Computed values

compound & space group & system & functional & V/N [A^3/atom] \\
\hline
CrZr$_8$Ge$_7$O$_{32}$ & I$\bar{4}$, #82 & - & HSE06 & 10.4 \\
Ca$_2$ZnSi$_3$ & Fmmm, #69 & - & r2SCAN & 20.7 \\
Ge$_{16}$O & C2, #5 & without spin polarization & r2SCAN & 22.2 \\
La$_4$Zn$_3$O$_9$ & P2$_1$/c, #14 & - & PBEsol & 15.5 \\
Ga$_2$SiTe & P$\bar{3}$m1, #164 & - & r2SCAN+rVV10 & 26.1 \\
TiAs & P6$_3$/mmc, #194 & - & r2SCAN+rVV10 & 17.1 \\
RuB & P-6m2 & - & r2SCAN+rVV10 & 10.0 \\
Sn$_7$WO$_{16}$ & R$\bar{3}$, #148 & - & r2SCANh & 10.9 \\